1. clean Si(111)-2×2 with adatoms, band of the antisymmetric Si-H stretch of SiH2 bonded to two Si (one mode per cell) at the reacting site after the step Si2H6(g) → Si2H5* + H* (at an adatom and the nearest rest atom (bare Si and bare Si)), 1.5 nm² cell: r2SCAN+rVV10 (remark: not checked against measurements; this method's intensities are noisy on Si and Ge, and weak ones by twofold or more; the product may have lower forms) IR intensity per cell with the field normal to the surface 0.7 km/mol
2. OH-terminated amorphous SiO2 (4.1 OH nm⁻²), band of the symmetric Si-O stretch of OH bonded to Si (mixed with the motion of the slab's own bonds; one mode per cell) at the reacting site after the step O-H* + SiMe3Cl → O-SiMe3* + HCl, cell covering 1.5 square nanometres: r2SCAN+rVV10 (remark: not checked against measurements; one small patch, and a learned potential made the glass; the product may have lower forms) IR intensity per cell with the field normal to the surface 29 km/mol
3. hydroxylated m-HfO2(-111) surface (OH coverage: 2.3 nm⁻² terminal, 2.3 nm⁻² bridging), band of the bend of OH bonded to two Hf (the 2nd highest in wavenumber of 4 such; one mode per cell) at the reacting site after the step O-H* + SiMe3(NMe2) → O-SiMe3* + HNMe2, cell covering 1.3 square nanometres: GGA-PBEsol (remark: not checked against measurements; the product may have lower forms; rough, from few k-points) per-cell infrared absorption intensity summed over x and y in the surface plane 120 km/mol
4. hydroxyl-covered (0001) face of alpha-Al2O3 with 15.3 bridged OH groups/nm², band of the rock of CH3 bonded to Si (mixed with the antisymmetric Si-C stretch of CH3 bonded to Si; the 3rd highest in wavenumber of 3 such; 2 modes per cell) at the reacting site after the step O-H* + SiMe3(NMe2) → O-SiMe3* + HNMe2, cell covering 1.4 square nanometres: rev-vdW-DF2 (remark: not checked against measurements; the product may have lower forms) IR intensity per cell with the field normal to the surface 14 km/mol
5. β-phase Si3N4 (0001) surface with areal densities of 6.0 NH2/nm² and 6.0 NH/nm², band of the antisymmetric N-H stretch of hydrogen-bonded NH2 bonded to Si (one mode per cell) at the reacting site after the step N-H* + Hf(MeCp)2Me(OMe) → N-Hf(MeCp)2(OMe)* + CH4, cell covering 1.5 square nanometres: r2SCAN+rVV10 (remark: not checked against measurements; the product may have lower forms) IR intensity per cell with the field normal to the surface 1.9 km/mol